Simulation summary

According to SevenNet-l3i5 (machine-learned potential), Ba3Hf3Al2As2 (P-4m2) has a formation energy of 0.01 eV/atom.
According to DFT (PBEsol), ZrCl4 (P2/c) (remark: doubtful: it includes the strain energy of another functional's geometry) has a formation energy of -1.88 eV/atom. Experiment gives it a formation enthalpy of -980.52 kJ/mol, or -2.0325 eV/atom (polycrystal, 298.15 K, chlorination calorimetry).
At the vdW-DF-cx level, PdPtCo2O4 (C2/m) (remark: doubtful: it includes the strain energy of another functional's geometry) shows a formation energy of -1.01 eV/atom.
At the DFT-LDA level, LaTaO4 (P-4m2) shows a formation energy of -3.27 eV/atom.
According to DFT (PBEsol), Ba2LaCu2NbO8 (P4/mmm) has a formation energy of -2.47 eV/atom.
At the DFT (PBEsol) level, Cs2Sn2Br3I3 (Pmmm) (remark: doubtful: it includes the strain energy of another functional's geometry) shows a formation energy of -1.20 eV/atom.
According to PET-OMat-S+D3(BJ) (machine-learned potential), In3AlP2N2 (Amm2) has a formation energy of -0.15 eV/atom.
At the MACE-MPA-0 (machine-learned potential) level, GeSb (F-43m) shows a formation energy of 0.26 eV/atom.
At the DFT (PBE) level, Ba2FeNbO6 (P4/mmm) (remark: not the ground state; doubtful: it includes the strain energy of another functional's geometry) shows a formation energy of -2.52 eV/atom.
At the DFT (PBE) level, SrRuO3 (Imma) shows a formation energy of -1.78 eV/atom.
At the MACE-MPA-0 (machine-learned potential) level, SnGeBi2Sb2Te8 (P2) shows a formation energy of -0.13 eV/atom.
At the DFT (PBEsol) level, Sc3AlO6 (R3) (remark: doubtful: it includes the strain energy of another functional's geometry) shows a formation energy of -3.43 eV/atom.
According to revPBE, SrTi3O6 (R32) (remark: doubtful: it includes the strain energy of another functional's geometry) has a formation energy of -2.86 eV/atom.
According to DFT (PBE), Sr2ZrTiO6 (P4mm) (remark: doubtful: it includes the strain energy of another functional's geometry) has a formation energy of -3.16 eV/atom.
According to MACE-MPA-0 (machine-learned potential), SnGe2Sb2Se6 (R3m) (remark: doubtful: it includes the strain energy of another functional's geometry) has a formation energy of -0.24 eV/atom.
At the DFT-LDA level, Ba2TiRuO6 (Pmm2) shows a formation energy of -3.01 eV/atom.
At the SevenNet-0 (machine-learned potential) level, In3PAsSb (Imm2) shows a formation energy of -0.16 eV/atom.
At the SevenNet-0 (machine-learned potential) level, Hf2ZrSnO8 (P-42m) shows a formation energy of -2.99 eV/atom.
At the r2SCAN meta-GGA level, CuYCl4 (P2/m) (remark: doubtful: it includes the strain energy of another functional's geometry) shows a formation energy of -1.86 eV/atom.
According to revPBE, HfWO5 (Amm2) (remark: doubtful: it includes the strain energy of another functional's geometry) has a formation energy of -2.44 eV/atom.
At the DFT (PBEsol) level, InGa3O6 (Cm) shows a formation energy of -1.81 eV/atom.
At the DFT (PBE) level, YSiGeNbO8 (I-4m2) shows a formation energy of -2.54 eV/atom.
According to DFT (PBE), ordered Hf0.25Zr0.75Se2 (P-43m) (remark: doubtful: it includes the strain energy of another functional's geometry) has a formation energy of -1.08 eV/atom.
At the DFT-LDA level, ordered AlAs0.875Sb0.125 (Pm) (remark: doubtful: it includes the strain energy of another functional's geometry) shows a formation energy of -0.41 eV/atom.
At the SevenNet-l3i5 (machine-learned potential) level, WMoCoB2 (Cmmm) shows a formation energy of -0.41 eV/atom.
According to DFT (PBEsol), TaV3O8 (Amm2) has a formation energy of -2.45 eV/atom.
According to DFT (PBE), ordered Si0.5Sn0.5 (P63mc) has a formation energy of 0.16 eV/atom.
At the DFT (PBEsol) level, SnCd3Zn3Se7 (R3m) shows a formation energy of -0.51 eV/atom.
At the DFT (PBE) level, Ba2LaTaO6 (Amm2) shows a formation energy of -2.98 eV/atom.
At the PET-OMat-S (machine-learned potential) level, ZrWHf2N4 (P-3m1) shows a formation energy of -1.09 eV/atom.
At the DFT (PBE) level, ordered Y5Ge1.5Si1.5 (P-62m) shows a formation energy of -0.79 eV/atom.
At the MACE-MPA-0 (machine-learned potential) level, CsYSn2O6 (I-42m) shows a formation energy of -2.04 eV/atom.